DFT (r2SCAN) predicts that neutral Teᵢ in La₅Ge₂Te [Fmmm] (32-atom cell) has a DOS within ~0.4 eV of EF of 0.820 states/eV per atom. DFT-PBEsol predicts that Al substituting for Ge in Sc4Ge2Sb [I-42d] (1 in 8) has a DOS within ~0.4 eV of EF of 0.733 states/eV per atom. DFT-PBEsol predicts that neutral V_C in Co₂HfCSi [Cmcm] (30-atom cell) has a DOS within ~0.4 eV of EF of 0.694 states/eV per atom. DFT-PBEsol predicts that neutral Ruᵢ in Y₃Ru₃Zn₈ [C2/m] (28-atom cell) has a DOS within ~0.4 eV of EF of 0.586 states/eV per atom. hybrid DFT (HSE06) predicts that CaMgZnGe2 [F222] has a DOS within ~0.4 eV of EF of 0.252 states/eV per atom. hybrid DFT (HSE06) predicts that Mo₂GaC MAX phase has a DOS within ~0.4 eV of EF of 0.436 states/eV per atom. hybrid DFT (HSE06) gives YZnRhGe₂ [I4̄m2] a DOS within ~0.4 eV of EF of 0.309 states/eV per atom. DFT-PBEsol gives Pb_Sn (site 1 of 3) in Ba₂Ir₃AgSn₄ [C222] (1 in 12) a DOS within ~0.4 eV of EF of 0.681 states/eV per atom.